First-principles data

| crystal | symmetry | method | elastic modulus C<sub>44</sub> [GPa] | isotropic Poisson ratio (VRH) | longitudinal sound speed in the polycrystalline material [km/s] | polycrystalline shear wave velocity [km/s] | Debye temperature (elastic) [K] |
|---|---|---|---|---|---|---|---|
| tetragonal NbAlN<sub>2</sub> | I4<sub>1</sub>/amd | PET-OMat-S (machine-learned potential) | 96.52 | 0.290 | 8.466 | 4.604 | 711.5 |